First-principles data

| Compound | Case | Functional | Remark | Result |
|---|---|---|---|---|
| fluorinated α-Al2O3(0001), θ(F) = 10.2 nm⁻² | reaction Al(acac)2* + F* → Al vacancy + AlF(acac)2(g) at a top Al atom (originally bonded to 3 F and 3 O), in a rebuilt form of the surface, 1.37 nm² cell | HSE06-D3(BJ)//r2SCAN+rVV10 | not checked against measurements; crowded by its periodic images; the starting site has a lower form; the surface has many rebuilt forms, and lower ones may exist | desorption energy of the etching product 5.79 eV |
| hydroxylated monoclinic ZrO2(-111), with 4.5 bridging OH per nm² | O atom (bonded to H and C, and to Zr of the surface; donating an H bond to O) of intact adsorbed acetylacetone (enol), coverage 0.75 per nm² | r2SCAN on r2SCAN+rVV10 geometries | at best metastable, as a reacted form is lower; a bond of the surface opens | O Bader charge (ground state) -1.27 e; Q_Bader of O (final state, incl. core-hole charge) -0.76 e; extra electrons in the adsorbate's Bader volumes with the core hole relative to the ground state (overestimate of charge transfer) 0.19 |
| AlH3(N(CH3)3) adsorbed on Al/Ni-terminated NiAl(110) precovered with 1.2 acac per nm² | 1.64 nm² cell, acac: acetylacetonate | RPBE//rev-vdW-DF2 | the same calculation in rev-vdW-DF2 missed its lab check on clean surfaces; the clean surface's cell may differ in width | adsorption energy relative to that on the clean surface (positive = destabilized) 0.14 eV |
| CCHCH2CHCCH2CH2CHO* + O* → CCHCH2CCCH2CH2CHO* + OH* on Ru(0001) | - | optB88-vdW//rev-vdW-DF2 | not checked against measurements | ΔE_rxn (species adsorbed separately) -0.08 eV |
| aqueous [VO2Cl2(OH)]²⁻ ion | trigonal bipyramidal, singlet | B3LYP-D4/C-PCM with no outer waters | - | shortest V–Cl bond length 2.411 Å; length of the longest vanadium–chlorine bond 2.521 Å; V–O bond length for the oxo ligand 1.629 Å; bond length R(V–OH) 1.901 Å |
| H/AlN(10-10) with 6.5 H atoms nm⁻² adsorbed on the originally clean surface | 0.93 nm² cell | r2SCAN+rVV10 | - | no. of broken back bonds (whole cell) 0.0 |
| bilayer of WSSe (Se-W-S from the bottom) on WSSe (S-W-Se from the bottom) in AbA AcA stacking | sites lettered from the bottom, anions in capitals | r2SCAN+rVV10 | not checked against measurements | ΔE_tot w.r.t. AbA BaB stacking 68.14 meV per unit cell; vdW gap d_vdW (atomic plane to atomic plane) 3.857 Å |
| polar Pca2₁ HfO2 with cation-site fractions of 6.25% Gd and 6.25% Ta | stress-free, one quasi-random Hf28Gd2Ta2O64 cell, single domain, axis 1 the long one and 3 along the polarization as counted from fluorite | GGA-PBEsol | not checked against measurements | elastic stiffness C11 375 GPa; elastic stiffness C22 389 GPa; elastic stiffness C33 376 GPa; elastic stiffness C23 130 GPa; elastic stiffness C13 116 GPa; elastic stiffness C12 149 GPa |
| gaseous GeCl2(NMe3)⁺ | doublet, cation of: dichloro(trimethylamine)germanium | ωB97X-D3(BJ) | - | vibrational zero-point energy 3.478 eV |
| hydroxylated anatase TiO2 (001) facet with 4.7 singly coordinated OH groups per nm² | surface Ti atom (bonded to 4 O, and to N of the adsorbate; 1.5 Å below the adsorbate-free surface's top heavy atom) beside the adsorbed product of the step OH* + aniline → NHPh* + H2O, coverage 0.78 per nm² | PBEsol ΔSCF on r2SCAN+rVV10 geometries | the real surface's full reconstruction is left out; the product may have lower forms; less sure for a transition metal in a compound | ΔE_B(Ti 2p3/2) relative to the substrate line -0.97 eV |
| gas-phase dissociative ionization e⁻ + InMe2(dmp) → InMe2 + dmp⁺ (rearranged) + 2 e⁻ | dmp: 3-dimethylaminopropyl | B2GP-PLYP-D3(BJ)//ωB97X-D3(BJ) | not checked against measurements | thermochemical threshold at 0 K 8.19 eV |
| an O vacancy holding two H in amorphous Ga-Zn oxide (Ga:Zn = 2:1) | - | HSE06 (relaxed in HSE06) | a learned potential made the glass; not checked against measurements | SD over sites of the lowest one-hop barrier, H moving among the metal atoms, q = 0 0.29 eV; SD across sites of the minimum activation barrier for one-step recombination of two metal-bound H into H2 (charge state 0) 0.28 eV; RMS deviation from the site average of the lowest one-jump barrier in charge state 0, from two M–H to one M–H and one OH (M = metal) 0.41 eV |